Calculated properties

Compound, Case, Theory, Remark, Result
polar-face SiO₂/4H-SiC structure with one C atom near the interface replaced by O, "interface 2: SiO₂ on the (0001̄) C-polar face of 4H-SiC, site 6.2 Å into the 4H-SiC, 4 Si neighbours", HSE, one site in one model; this method missed its lab check; includes rebonding, "vertical (+2 → +1) level relative to the valence band maximum of 4H-SiC 2.57 eV; ionic relaxation energy in charge state +1 after a vertical transition from charge state +2 0.48 eV; vertical (+1 → +2) level relative to the valence band maximum of 4H-SiC 1.36 eV; ionic relaxation energy in charge state +2 after a vertical transition from charge state +1 0.72 eV; 1D configuration coordinate offset ΔQ, charge states +2/+1 2.5 amu^½ Å"
C on Si's site near the interface of Al2O3 on 4H-SiC(0001), "1.0 Å into the 4H-SiC from interface 1, the Si face, (0001), of 4H-SiC against Al2O3, at a site bonded to 3 C + 1 O", HSE, one site in one model; a metastable level; includes a wider rearrangement of the stack; this method missed its lab check; includes rebonding, "vertical (+2 → +1) level relative to the valence band maximum of 4H-SiC 1.94 eV; ionic relaxation energy in charge state +1 after a vertical transition from charge state +2 1.78 eV; 1D configuration coordinate offset ΔQ, charge states +2/+1 8.0 amu^½ Å"